Calculated properties

crystal  space group  system  functional  calculated band gap [eV]
orthorhombic AsPSnZn  I2$_{1}$2$_{1}$2$_{1}$  uniaxial [100] strain of +1.2%  hybrid DFT (HSE06)  1.13